KNa2P (Fm-3m), (110) surface, 7.6 Å film; SCAN+rVV10; electron affinity: 2.8 eV
KLi2LuSb2 (P-3m1), (11-20) surface, 6.9 Å film; HSE; E_vac − E_VBM: 4.0 eV
perovskite Ti3AlC, vanadium substituting for titanium, 1 out of 24; GGA-PBEsol; electronic density of states near the Fermi level (within about 0.4 eV): 0.700 states/eV per atom
Ba3ScTi2O9 (P-3m1); rMS-RPBEl; electronic density of states near the Fermi level (within about 0.4 eV): 0.554 states/eV per atom; largest atomic spin magnetic moment: 0.000 Bohr magnetons
Co2NiSi3 (P-3m1), (11-20) surface, 7.8 Å film; OFR2; electronic density of states near the Fermi level (within about 0.2 eV): 0.664 states/eV per atom
Na2ThAg2Se4 (C2/m); r²SCAN; hole eff. mass (directional harmonic avg.): 0.592 mₑ
monoclinic TeAsI (No. 11), Vac_As^× defect, vs. pure elements, 24 atoms/cell; r²SCAN+D3(BJ); formation enthalpy: 1.6 eV
tetragonal SrNi2Si2 (No. 139), Vac_Sr^× defect, supercell of 25 atoms; HISS; electronic density of states near the Fermi level (within about 0.4 eV): 0.401 states/eV per atom
CsLiPbSe2 (C2/m), (100) surface, 7.6 Å film; r²SCAN+rVV10; electron affinity: 2.4 eV
wolframite-type indium vanadate, Hf_V defect, 1 out of 4; r²SCAN+D3(BJ)-ATM (remark: doubtful); calculated maximum bandgap in the neighbourhood of the Fermi energy: 1.609 eV
Rb2MgHF3 (Immm); HSE; average volume per atom: 17 A^3/atom
tetragonal LaY5Al4(110) (No. 123), 10.0 Å thick layer; HSE (remark: doubtful); electronic density of states near the Fermi level (within about 0.2 eV): 0.568 states/eV per atom